Calculated properties

r²SCAN gives BaPdIn₄ (Cmcm) a maximum ρλ over the transport axes of 27.9 ×10⁻¹⁶ Ω m². r²SCAN predicts that Sc3TiRu4 (P4/mmm) has a maximum ρλ over the transport axes of 9.81 ×10⁻¹⁶ Ω m². r²SCAN predicts that Zr₃VFe₈ (R3m) has a maximum ρλ over the transport axes of 22.0 ×10⁻¹⁶ Ω m² and a current spin polarisation P of 47 %. r²SCAN predicts that LaScRu (P4/nmm) has a maximum ρλ over the transport axes of 26.7 ×10⁻¹⁶ Ω m². r²SCAN predicts that RbCoNp₂S₄ (Cmcm) has a maximum ρλ over the transport axes of 832 ×10⁻¹⁶ Ω m² and a current spin polarisation P of 100 %. r²SCAN predicts that Sc4Ni3Si (Pmm2) has a maximum ρλ over the transport axes of 47.5 ×10⁻¹⁶ Ω m². r²SCAN gives Sc₃Sn₇ (Cmmm) a maximum ρλ over the transport axes of 35.8 ×10⁻¹⁶ Ω m². r²SCAN gives Sm₂Co₃Ge₅ (Ibam) a maximum ρλ over the transport axes of 24.5 ×10⁻¹⁶ Ω m² and a current spin polarisation P of 21 %. r²SCAN predicts that LaNi₉Ge₂ (I4₁/amd) has a maximum ρλ over the transport axes of 27.9 ×10⁻¹⁶ Ω m². r²SCAN predicts that Ba₂Ag₅In₅ (Amm2) has a maximum ρλ over the transport axes of 32.1 ×10⁻¹⁶ Ω m². r²SCAN+rVV10 predicts that InSb₂Te₄ (Cmcm) has a maximum ρλ over the transport axes of 69.1 ×10⁻¹⁶ Ω m². r²SCAN predicts that BaZrZn₄ (P6/mmm) has a maximum ρλ over the transport axes of 48.5 ×10⁻¹⁶ Ω m². r²SCAN gives ScPd₆Zn₅ (Cmmm) a maximum ρλ over the transport axes of 21.9 ×10⁻¹⁶ Ω m². r²SCAN predicts that MgPd14Ag (Amm2) has a maximum ρλ over the transport axes of 12.6 ×10⁻¹⁶ Ω m² and a current spin polarisation P of 11 %. r²SCAN predicts that Zr2PtGa (P21/m) has a maximum ρλ over the transport axes of 20.2 ×10⁻¹⁶ Ω m². r²SCAN gives CuAl (Pmma) a maximum ρλ over the transport axes of 18.3 ×10⁻¹⁶ Ω m².